First-principles data

Q: What does optB88-vdW give for ZrS2 in #164 (1T polytype, in shear on (0001) along [1-100], other stresses relaxed) (remark: the same calculation in r2SCAN+rVV10 missed its lab check; the indices depend on the axes' setting, which may be turned 180° about c from the usual one)?
A: The ideal shear strength (ISS) taken as the first peak in true stress is 0.45 GPa.

Q: What does HSE06 on r²SCAN geometries give for GaAlAs2:S (P-4m2, 6.25% of As sites, [S] = 1.4×10²¹ cm⁻³) (ordered alloy, periodic array of neutral dopants, at the undoped r2SCAN lattice, no spin-orbit coupling) (remark: not checked against measurements)?
A: The E(lowest split CBM level, doped) − E_CBM(undoped) is -0.234 eV, the spectral weight of the lowest CBM-derived level is 47 %, the doping-induced shift of the second-lowest level of the split conduction band edge is -0.062 eV and the Bloch spectral weight of the next-to-lowest level of the split CB edge is 49 %.

Q: What does rev-vdW-DF2 give for the sublimation 1/2 In2(C5H9O2)2(C4H9)4(s) → InC13H27O2(g) (C5H9O2 has SMILES [O-]CC1CCCO1, C4H9 has SMILES [CH2-]C(C)C) (molecular crystal, space group P-1, 1 formula unit per primitive cell, hypothetical packing copied from the Al analogue) (remark: this method missed its lab check on differences between like compounds; probably too high, as the crystal has no thermal expansion or disorder)?
A: The subl. entropy (298 K, 1 bar) is 253 J/(mol K).

Q: What does r²SCAN+rVV10 give for a shorted capacitor of polar (Pca21) Hf0.5Zr0.5O2 (001) between Si-ended CoSi2(001) electrodes (8 cation planes thick, ordered alloy, fluorite-type CoSi2 strained to fit the film, abrupt single-domain model, polarization counted from cubic fluorite, with 1/2 H added for each outermost cation at its top interface, polarized toward the top interface) (remark: not checked against measurements)?
A: The average out-of-plane polar cation–anion displacement in the bulk is 0.29 Å.